{"compound": "tetragonal BiPd9Ca2", "space_group": "P4/mmm, No. 123", "method": "r2SCAN", "lattice constant a [Å]": 4.092, "lattice constant c [Å]": 12.28}
{"compound": "SrScPt2In", "space_group": "I-4m2", "system": "Zr substituting for Sc, 1 in 5", "method": "r2SCAN", "lattice constant a [Å]": 4.370, "lattice constant c [Å]": 12.00, "mean distance from the doped site to its 8 nearest neighbours [Å]": 2.917, "change in volume per atom [%]": 0.239}
{"compound": "Sr4Pt2Au", "space_group": "R-3m", "system": "Ga substituting for Pt, 25% Ga", "method": "r2SCAN", "lattice constant a [Å]": 5.299, "lattice constant c [Å]": 25.93, "mean distance from the doped site to its 8 nearest neighbours [Å]": 3.306, "change in volume per atom [%]": 2.906}
{"compound": "cubic Hf3N4", "space_group": "I-43d", "system": "Y substituting for Hf, 1 in 12", "method": "r2SCAN", "lattice constant a [Å]": 6.742, "mean distance from the doped site to its 8 nearest neighbours [Å]": 2.411, "change in volume per atom [%]": 1.593}
{"compound": "BaCF", "space_group": "C2/m", "method": "r2SCAN", "lattice constant a [Å]": 7.712, "lattice constant b [Å]": 4.383, "lattice constant c [Å]": 7.662}
{"compound": "tetragonal AgPd3S4", "space_group": "P4_2/m, No. 84", "method": "r2SCAN", "lattice constant a [Å]": 6.663, "lattice constant c [Å]": 6.599}
{"compound": "BaAg2BSe4", "space_group": "I-42m", "method": "r2SCAN", "lattice constant a [Å]": 6.872, "lattice constant c [Å]": 7.984, "density [g/cm³]": 5.987, "mean distance to the nearest neighbour [Å]": 2.374, "shortest distance between two atoms [Å]": 2.064}
{"compound": "rhombohedral Al3Pd3PtSi", "space_group": "R3, No. 146", "system": "point defect Ni_{Pt}, substituted fraction x = 1/4", "method": "r2SCAN", "lattice constant a [Å]": 6.907, "lattice constant c [Å]": 8.202, "mean distance from the doped site to its 13 nearest neighbours [Å]": 2.734, "change in volume per atom [%]": -1.045}
{"compound": "SnGe2SiSe8", "space_group": "P2", "method": "r2SCAN", "lattice constant a [Å]": 5.975, "lattice constant b [Å]": 9.681, "lattice constant c [Å]": 5.990}
{"compound": "triclinic Y6Sb2As3Te", "space_group": "P-1, No. 2", "method": "PBEsol", "lattice constant a [Å]": 4.171, "lattice constant b [Å]": 8.425, "lattice constant c [Å]": 9.390}
{"compound": "triclinic SiSSe", "space_group": "P-1, No. 2", "system": "point defect Cl_{S}, substituted fraction x = 1/12", "method": "r2SCAN+D3(BJ)", "lattice constant a [Å]": 6.189, "lattice constant b [Å]": 6.832, "lattice constant c [Å]": 7.623, "mean distance from the doped site to its 2 nearest neighbours [Å]": 2.583, "change in volume per atom [%]": 2.363}
{"compound": "cubic perovskite STO", "system": "point defect Ce_{Sr}, 12.5% Ce substitution", "method": "PBEsol", "lattice constant a [Å]": 3.890, "mean distance from the doped site to its 12 nearest neighbours [Å]": 2.691, "change in volume per atom [%]": -0.101}
{"compound": "monoclinic InIrO4", "space_group": "P2_1/c, No. 14", "method": "r2SCAN", "lattice constant a [Å]": 5.724, "lattice constant b [Å]": 4.712, "lattice constant c [Å]": 5.557, "density [g/cm³]": 8.675, "mean distance to the nearest neighbour [Å]": 1.975, "β of the conventional cell [°]": 108.6}
{"compound": "tetragonal Ti8CN4", "space_group": "P-4m2, No. 115", "system": "point defect Mn_{Ti} (site 1 of 4), substituted fraction x = 1/16", "method": "r2SCAN", "lattice constant a [Å]": 4.196, "lattice constant c [Å]": 8.585, "mean distance from the doped site to its 4 nearest neighbours [Å]": 2.110, "change in volume per atom [%]": -0.483}
{"compound": "tetragonal cesium tetrachloroplatinate (Cs2PtCl4)", "space_group": "P4/mmm, No. 123", "method": "HSE06", "lattice constant a [Å]": 7.525, "lattice constant c [Å]": 4.766}
{"compound": "triclinic BiAg2SrF8", "space_group": "P-1, No. 2", "method": "r2SCAN", "lattice constant a [Å]": 4.065, "lattice constant b [Å]": 5.607, "lattice constant c [Å]": 7.998}